[r²SCAN] Ag-Au-Zn compound AgAu4Zn7 (No. 2): states at Fermi level with spin-orbit coupling = 0.22 per eV per atom
[r2SCAN+rVV10] SrAgTe2 (strontium silver telluride) (No. 139): volume = 28.9 Å³ per atom
[r²SCAN] VMo4Si3 (vanadium molybdenum silicide) (No. 140): states at the Fermi level = 0.54 per eV per atom
[r2SCAN+rVV10] RbNaTlSe2 (rubidium sodium thallium selenide) (No. 12): formation energy = -0.91 eV per atom
[r²SCAN] Nb-Co compound NbCo3 (No. 194): states at the Fermi level = 0.63 per eV per atom
[HSE] SnBSe3 (No. 1): calculated least direct gap = 1.71 eV, calculated band gap with spin-orbit coupling = 1.26 eV, calculated least direct gap with spin-orbit coupling = 1.67 eV
[r²SCAN] La-Mg-In compound La2Mg2In (No. 12) (remark: metallic, and in good metals electrons carry most of the heat): bulk over shear modulus = 1.61, longitudinal sound speed = 3.57 km/s, transverse sound speed = 2.09 km/s, mean sound speed = 2.31 km/s, Debye temperature = 225 K, minimum lattice thermal conductivity = 0.46 W/(m K)
[r2SCAN shifted to the HSE06 gap + spin-orbit coupling] NaSrI2Br (P21/m): onset of direct absorption at 1 per μm = 4.71 eV, calculated onset above band gap = 0.19 eV, onset of direct absorption at 10 per μm = 5.45 eV, direct absorption at 589 nm = 0.00 per μm, efficiency of an ideal solar cell 0.5 μm thick by direct absorption = 0.0 %
[r2SCAN+rVV10 shifted to the HSE06 gap] C4H6B12Cs2I12N2 (No. 12): refractive index at long wavelengths = 1.94, electronic permittivity = 3.76, refractive index at 589 nm = 1.99, birefringence at long wavelengths = 0.037, birefringence at 589 nm = 0.038, Abbe number = 25
[r²SCAN] Ba-Pd-In-Sn compound Ba2Pd4In3Sn (No. 115): volume = 24.7 Å³ per atom
[r²SCAN] Ta6Ni16Si7 (tantalum nickel silicide) (No. 225): absorption of a small sphere in water (400 to 700 nm) = 13 μm²/μm³, absorption of a small sphere in water (700 to 1350 nm) = 5.0 μm²/μm³
[r2SCAN+rVV10] CsGaAl2Cl8 (R-3): electron density of states mass = 0.74 m_e, effective density of conduction states at 300 K = 1.6e+19 per cm³, distance to the next conduction band = 0.38 eV, hole mass = 7.4 m_e, hole density of states mass = 14 m_e, effective density of valence states at 300 K = 1.3e+21 per cm³
[r2SCAN+U] Nb2MoO6 (niobium molybdenum oxide) (No. 12): energy above hull = 85 meV/atom, density = 6.39 g/cm³
[r2SCAN+rVV10] C14H10O4N2 (No. 2): shear modulus = 13.7 GPa, Young's modulus = 35.2 GPa, Poisson ratio = 0.29, density = 1.62 g/cm³, hydrostatic bulk modulus = 14.5 GPa, universal anisotropy index = 26
[r²SCAN] Mg-Rh-Pd-In compound Mg3RhPd2In3 (No. 189): electrons per atom (filled shells, In 5p) = 2.5, band centre from the Fermi level (filled shells, In 5p) = -3.05 eV
[r²SCAN] La-Cu-In compound La3Cu2In3 (No. 189): reflectance (450 nm) = 51 %, reflectance (550 nm) = 56 %, reflectance (633 nm) = 61 %, reflectance (650 nm) = 61 %